Simulation summary

PBE+U gives cubic europium iron antimonide (EuFe4Sb12) (Im-3) a net spin moment of 0.30 μB/atom. In experiments on it, the saturation moment per atom is 0.251 μB (filled skutterudite, 2 K, at 6 T).
revPBE predicts that rhombohedral tin germanide (SnGe3) (R3m) has a D(E) averaged from about 0.2 eV below to about 0.2 eV above EF of 0.056 states/eV per atom.
DFT-PBEsol predicts that Zr2CN (R-3m) (-1% biaxial strain in the (0001) plane) has an atomic volume of 12.1 Å³ per atom.
HSE06@PBE predicts that monoclinic magnesium tin zinc oxide (Mg4SnZnO6) (P2/m) has a calculated E_gap of 1.54 eV.